First-principles data

HSE predicts that a stack of nitrided SiO2 on Si(110) (IF1) (remark: one small model of the interface; this method missed its lab check) has a VBO, Si relative to a-SiO₂, E_v(Si) − E_v(a-SiO₂) of 3.48 eV and a ΔE_C = E_C(a-SiO₂) − E_C(Si) of 2.87 eV.